Calculated properties

Compound & Space group & System & Theory & Remark & γ$_{surf}$ [J/m²] \\
\hline
orthorhombic Ge1 Se2 Sr1(112) & No. 26 & - & r²SCAN & - & 0.5 \\
Ti6PtBi & Pm-3 & (321) surface & r²SCAN & - & 1.8 \\
monoclinic C5 Y4(001) & No. 10 & - & r²SCAN & - & 1.4 \\
PrY7V8O32 & I-4 & (102) surface & r²SCAN & - & 1.0 \\
pyrite-type platinum diantimonide(111) & No. 205 & - & r²SCAN & - & 1.1 \\
trigonal C1 N4 Th2(01$\bar{1}$1) & No. 164 & - & r²SCAN & - & 0.8 \\
tetragonal Ge3 Sn1(113) & No. 115 & - & r²SCAN & - & 0.9 \\
orthorhombic Li1 Ni2 O4(001) & No. 74 & - & r2SCAN+U+rVV10 & may be polar & 1.3 \\
PaC2 & I4/mmm & (110) surface & r2SCAN+rVV10 & - & 1.5 \\
monoclinic Ge1 Ni1 Ta2(11$\bar{2}$) & No. 11 & no spin & r²SCAN & - & 2.0 \\
antiperovskite Sc3AlC & Pm-3m & (210) surface & PBEsol & - & 2.0 \\
monoclinic Pd5 Si2(11$\bar{1}$) & No. 15 & - & r²SCAN & - & 1.4 \\
orthorhombic Ga9 Lu3 Pd2(123) & No. 71 & - & r²SCAN & - & 1.1 \\
monoclinic C1 Hf6 N2(10$\bar{1}$) & No. 12 & - & r²SCAN & - & 1.9 \\
hexagonal Lu1 P1 Pt1(0001) & No. 187 & - & r²SCAN & - & 1.7 \\
hexagonal B1 Re1 Ti1(20$\bar{2}$1) & No. 189 & - & r²SCAN & - & 2.9 \\
chromium aluminium carbide MAX phase(0001) & No. 194 & no spin & LDA & - & 2.7 \\
Ca2Pd5P2 & P4/mmm & (112) surface & r²SCAN & - & 1.1 \\
L12 Pt3Sn & Pm-3m & (111) surface & r²SCAN & - & 1.4 \\
tetragonal Al3 Fe2 Si1(001) & No. 99 & - & r²SCAN & - & 1.7 \\
Zr5Bi & P-62m & (10-10) surface & r²SCAN & - & 1.3 \\
cubic Mg15 Pt1 S16(100) & No. 229 & - & r²SCAN & - & 0.5 \\
orthorhombic Al1 Fe2 Pt3(021) & No. 65 & - & r²SCAN & - & 2.0 \\
orthorhombic S2 Sc4 Si1(011) & No. 63 & - & r2SCAN+rVV10 & - & 1.3 \\
CdZn2Se3 & Cmc21 & (110) surface & r2SCAN+rVV10 & - & 0.5 \\
rhombohedral Al1 Hf2 Os3(10$\bar{1}$1) & No. 166 & - & r²SCAN & - & 2.6 \\
cubic Bi12 Ir4 Sr1(100) & No. 204 & - & r2SCAN+rVV10 & - & 0.8 \\
Ca2BeP2 & Cmc21 & (001) surface & r²SCAN & may be polar & 0.9 \\
rhombohedral Ag24 F8 S7 Se1(11$\bar{2}$0) & No. 146 & - & r²SCAN & - & 0.4 \\
hexagonal O4 Pb3 Sr1(10$\bar{1}$0) & No. 190 & - & r²SCAN & perhaps lowered by a distortion & 0.7 \\
hexagonal Ga3 Y1(10$\bar{1}$1) & No. 194 & - & r2SCAN+rVV10 & perhaps lowered by a distortion & 1.3 \\
K5BaTaP4 & Cc & (130) surface & r²SCAN & may be polar & 0.4 \\